Simulation summary

compound, symmetry, system, method, result
Co3Ni2Cu5, P3m1, "point defect Fe(Cu) (site 1 of 5), 20% Fe", WC, DOS within ~0.4 eV of E_F 0.853 states/eV per atom; DOS spin polarization near E_F -55.41 %; net magnetic moment of the simulation cell (spin only) 8.479 μ_B; maximum local spin moment 2.495 μ_B
Ca3Ta3WN7Cl, R3m, far pair, HISS, DOS within ~0.4 eV of E_F 0.173 states/eV per atom
Ge2MnSe4, R-3m, -, PBEsol, DOS within ~0.4 eV of E_F 0.366 states/eV per atom; DOS spin polarization near E_F 37.61 %; maximum local spin moment 3.910 μ_B
Cu3AsS2Se2, C2, "Sn substituting for As, 1 in 4", vdW-DF2, DOS within ~0.4 eV of E_F 0.609 states/eV per atom